Simulation summary

We ran DFT (PBEsol) on a F substitutional on O (F(O)) (next to 3 Lu) in La2LuScO6 (No. 187) (sublattice concentration 1/24) (remark: doubtful: the cell, or its vacuum, may be too small for this result) and found that its substitution energy is 0.9 eV.